Calculated properties

With HSE, we obtain for a substitutional Au impurity at the Zr site in monoclinic O₂Zr (P2₁/c) (charge -2, spin 1/2, about C1 symmetry, nucleus: O with 1 Au at 2.09 Å and 3 Zr at 2.09 to 2.24 Å, 2.09 Å from the atom with the most spin) a principal ¹⁷O hyperfine value (smallest in size) of -36.7 MHz, a principal ¹⁷O hyperfine value (middle in size) of -36.9 MHz, a principal ¹⁷O hyperfine value (largest in size) of -74.7 MHz and a core-polarization part of the isotropic ¹⁷O hyperfine coupling of 9.85 MHz. With binary-encounter-Bethe (BEB) theory on Hartree-Fock orbitals with an ωB97M-V threshold, we obtain for gaseous Co(O2CH) (name: (formato)cobalt) (remark: not checked against measurements) a peak total electron-impact ionization cross section of 8.21 Å². Calculations on the aqueous equilibrium [Sr(H2O)9]²⁺ + C4H4O6²⁻ ⇌ [Sr(C4H4O6)(H2O)6] + 3 H2O (ligand, in any protonation state: L-tartrate) with ωB97M-V/C-PCM//B3LYP-D4 with no outer waters (remark: the same calculation in ωB97M-V/SMD missed its lab check) yield a log10 of the binding constant at 25 °C of 7.9. With HSE, we obtain for B on Mg's site next to Sc on Mg's site in MgO (Fm-3m) (charge +1, spin 1/2, about Cs symmetry, nucleus: O with 1 B at 1.54 Å and 5 Mg at 2.10 to 2.38 Å, 1.54 Å from the atom with the most spin) a net p spin on the atom (in its PAW sphere) of 0.023 electrons. With r2SCAN+rVV10, we obtain for Hf₀.₅Zr₀.₅O₂ (polar orthorhombic Pca2₁) doped with Sr on 3.12% of the cation sublattice and charge-balanced by vacancies on 1.56% of O sites ((001) film, -2% biaxial strain, Zr₁₆Hf₁₅SrO₆₃ SQS cell, homogeneous polarization switching via the tetragonal phase) (remark: this method missed its lab check; real films switch at far lower fields) an intrinsic coercive field from the path's steepest slope (forward) of 11.3 MV/cm and an intrinsic coercive field from the path's steepest slope (backward) of 6.5 MV/cm. Calculations on diffusion of Ga along the Σ11 (113)[1-10] symmetric tilt GB in fcc Rh with r²SCAN (remark: this method missed its lab check) yield a migration barrier of the pair of substitutional Ga and a vacancy on Rh sites (along [1-10]) of 0.94 eV, a migration barrier of the pair of substitutional Ga and a vacancy on Rh sites (along [33-2]) of 1.67 eV, a migration barrier of the Ga interstitial or interstitialcy (along [1-10]) of 1.85 eV and a migration barrier of the Ga interstitial or interstitialcy (along [33-2]) of 1.95 eV. With PBEsol on HSE06 geometries, we obtain for the N–F complex (N_O–F_O) in HfO₄Zr (Pc) (polar orthorhombic phase, Hf and Zr in alternate (001) planes, charge -1, spin 1/2, on the O site with 1 Hf and 2 Zr at a mean 2.11 Å and the O site with 2 Hf and 2 Zr at a mean 2.19 Å, about C1 symmetry, nucleus: Zr with 7 O at 2.08 to 2.21 Å, 3.31 Å from the atom with the most spin) a net spin on the atom (in its Voronoi cell) of 0.130 electrons. With HSE, we obtain for WPt2 (Immm) (remark: not checked against measurements) a ballistic conductance per area (across the (111) plane) of 0.982 ×10¹⁵ S/m² and a ballistic conductance per area (mean over all planes) of 0.800 ×10¹⁵ S/m². With r2SCAN on r2SCAN+rVV10 geometries, we obtain for a surface O atom (bonded to 3 Ti; accepting an H bond from N; 0.1 Å below the adsorbate-free surface's top heavy atom) beside reacted HfCp(NMe2)3 (turned into C11H24HfN3 (with H from the slab, with no bond to the surface)) on TiN(111) slab capped by a complete O plane in place of the next N plane, with one O–H bond per three capping O atoms (surface concentration Γ = 0.62 nm⁻²) (remark: an idealized termination; other products may be lower; the hole is probably overscreened in this small cell) a Bader charge of O (with the core hole, counting its charge) of -0.81 e. With r2SCAN+rVV10, we obtain for a 5-atom Ti cluster on bare monoclinic HfO2(-111) (unreacted with the surface) (remark: this method missed its lab check; the flat form isn't level) an energy of the heaped or upright form less the flat-lying form of 0.06 eV. With B3LYP-D4/C-PCM with 12 explicit outer waters, we obtain for the neutral complex [AuBr(H₂O)] in water (linear coordination, spin singlet) a mean bond length from Au to Br of 2.423 Å, a mean bond length from Au to water of 2.092 Å, a number of hydrogen bonds donated to the outer waters of 2 and a number of hydrogen bonds accepted from the outer waters of 2. With r2SCAN+rVV10, we obtain for polar orthorhombic HfO₂ (space group Pca2_1) with compensating V_O on 1.56% of O sites and Y on 6.25% of cation sites, the dopants filling adjacent cation planes normal to the b axis in turn (0 GPa, relaxed Hf₃₀Y₂O₆₃ supercell, single domain, 1-axis on the long axis, 3-axis on the polarization vector as defined from cubic fluorite) (remark: not checked against measurements) an elastic constant C44 of 93 GPa, an elastic constant C55 of 87 GPa and an elastic constant C66 of 127 GPa.